Calculated properties

crystal & space group & system & functional & remark & result \\
\hline
tetragonal Cs$_2$AlH$_5$ & P4/mmm, No. 123 & - & vdW-DF3-opt1 & - & mean atomic volume 18.9 Å^3/atom \\
PdPtSn4 & P4/mmm & - & HSE06 & - & DOS near E$_F$ (about ±0.2 eV) 0.247 states/eV per atom; polycrystalline shear modulus in the Voigt-Reuss-Hill approximation 29.53 GPa; VRH-averaged elastic modulus E 80.72 GPa; stiffness matrix element C11 142.1 GPa; stiffness matrix element C12 83.81 GPa; stiffness matrix element C13 77.40 GPa \\
tetragonal Pt$_2$CuAl & I4/mmm, No. 139 & - & WC & - & calculated E$_g$ 0.00 eV \\
tetragonal NaAgGa$_2$Te$_4$ & I-4, No. 82 & - & HSE06 & - & lattice parameter a 6.658 Å; unit cell dimension c 11.77 Å; crystallographic density D$_x$ 4.968 g/cm³; mean NN distance 2.706 Å; minimum first-shell distance around Te 2.627 Å; first-shell Te bond distance (max.) 2.999 Å \\
Ti2GeO & R3m & - & r2SCAN+D3(BJ) & - & mean atomic volume 12.5 Å^3/atom \\
rhombohedral Cd$_2$Zn$_3$S$_2$Se$_3$ & R3m, No. 160 & - & PBEsol & doubtful & total (electronic + ionic) dielectric constant 10.5 \\
orthorhombic Ir$_5$Al$_3$ & Cmmm, No. 65 & - & optB86b-vdW & - & DOS near E$_F$ (about ±0.2 eV) 0.743 states/eV per atom \\
cubic Cd$_3$ZnO$_4$ & P-43m, No. 215 & -1% biaxial strain parallel to (110) & MACE-MPA-0+D3(BJ) (machine-learned potential) & - & E$_{strain}$ 1.098 meV atom⁻¹; mean in-plane stress (negative in compression) -1.134 GPa \\